{"formula": "NbRu2Mo5", "sg": "I4/mmm, No. 139", "xc": "HSE06", "near-Fermi-level density of states (DOS, window half-width ≈ 0.2 eV) [states/eV per atom]": 1.011}
{"formula": "SrCu", "sg": "R-3m, No. 166", "case": "ε_[0001] = -1%, uniaxial", "xc": "PBEsol+D3(BJ)", "near-Fermi-level density of states (DOS, window half-width ≈ 0.2 eV) [states/eV per atom]": 0.564, "mean Fermi speed [10⁵ m/s]": 4.869}
{"formula": "Ag2CuSnS4", "sg": "I-4, No. 82", "xc": "r2SCAN", "near-Fermi-level density of states (DOS, window half-width ≈ 0.2 eV) [states/eV per atom]": 0.665}
{"formula": "IrPt", "sg": "P4/nmm, No. 129", "case": "fixed FePt cell", "xc": "PBEsol+SOC", "near-Fermi-level density of states (DOS, window half-width ≈ 0.2 eV) [states/eV per atom]": 1.029}